Computed values

Task: estimate the AM05 result for the Ca-La-Sn compound Ca3LaSn12 [P4/mmm].
Answer: density of states within about 0.4 eV of the Fermi level 0.461 states/eV per atom

Q: What does PBEsol give for SrNiSi [P213]?
A: The density of states within about 0.4 eV of the Fermi level is 0.328 states/eV per atom, the shear modulus (Hill average) is 32.59 GPa, the Young's modulus (Hill average) is 85.54 GPa, the elastic constant C11 is 111.6 GPa, the elastic constant C12 is 58.24 GPa and the elastic constant C44 is 37.27 GPa.